DFT results

Compound & Space group & Method & Direct absorption onset at α = 1 μm⁻¹ [eV] & Computed onset energy in excess of the band gap E$_{g}$ [eV] & Direct absorption onset at α = 10 μm⁻¹ [eV] & α at 589 nm (direct transitions only) [per μm] & Maximum theoretical PV efficiency for a 0.5-micrometer-thick absorber (direct absorption only) [%] \\
\hline
VOF$_{3}$ & Cmc2$_{1}$ & r²SCAN+rVV10 shifted to the HSE06 gap & 4.98 & 0.02 & 5.09 & 0.00 & 0.0 \\
Ga$_{3}$Tl$_{2}$RbF$_{12}$ & R-3m & r²SCAN shifted to the HSE06 gap & 6.47 & 0.12 & 6.58 & 0.00 & 0.0 \\
NiVB$_{2}$O$_{6}$ & P-1 & r²SCAN+U shifted to the HSE06 gap & 2.87 & 0.02 & 3.71 & 0.00 & 4.8 \\
LaSi3N5 & P212121 & r²SCAN shifted to the HSE06 gap & 4.80 & 0.08 & 5.12 & 0.00 & 0.0 \\
C2HK5N4 & P4/ncc & r²SCAN+rVV10 shifted to the HSE06 gap & 5.39 & 0.11 & 5.76 & 0.00 & 0.0 \\
Ag$_{2}$ZrP$_{2}$O$_{8}$ & P-3 & r²SCAN shifted to the HSE06 gap & 5.25 & 0.48 & 5.60 & 0.00 & 0.0 \\
C$_{9}$H$_{12}$O$_{5}$ & P2$_{1}$ & r²SCAN+rVV10 shifted to the HSE06 gap & 6.63 & 0.31 & 7.84 & 0.00 & 0.0 \\
BiCsGeI$_{6}$ & P312 & r²SCAN+rVV10 shifted to the HSE06 gap & 3.19 & 0.06 & 3.26 & 0.00 & 2.9 \\
Rb$_{4}$GeBr$_{6}$ & R-3c & r²SCAN+rVV10 shifted to the HSE06 gap & 4.46 & 0.06 & 4.50 & 0.00 & 0.0 \\
CdICl & P2$_{1}$/m & r²SCAN+rVV10 shifted to the HSE06 gap & 3.76 & 0.31 & 4.46 & 0.00 & 0.7 \\
C$_{17}$H$_{19}$NO$_{2}$ & P2$_{1}$ & r²SCAN+rVV10 shifted to the HSE06 gap & 3.80 & 0.02 & 3.86 & 0.00 & 0.3 \\
UCdNa$_{2}$Cl$_{8}$ & P2/m & r²SCAN+U shifted to the HSE06 gap & 4.21 & 0.96 & 5.32 & 0.00 & 0.3 \\
HgPbBaO$_{2}$I$_{2}$ & Cm & r²SCAN+rVV10 shifted to the HSE06 gap & 3.46 & 0.06 & 3.82 & 0.00 & 1.3 \\
CeBa$_{2}$O$_{4}$ & I4/mmm & r²SCAN shifted to the HSE06 gap & 4.51 & 0.14 & 5.11 & 0.00 & 0.0 \\
AlH3 & Pnnm & r²SCAN shifted to the HSE06 gap & 4.78 & 0.38 & 5.37 & 0.00 & 0.0 \\
KZn4SbO7 & P63mc & r²SCAN shifted to the HSE06 gap & 2.91 & 0.03 & 3.91 & 0.00 & 5.5 \\